Computed values

OFR2 predicts that Al$_3$Fe$_6$Hf$_2$Zr (Immm, orthorhombic) (remark: doubtful: it includes the strain energy of another functional's geometry) has a formation energy referenced to the Fm-3m phases of HfFe$_2$Al and ZrFe$_2$Al of -0.084 meV atom⁻¹.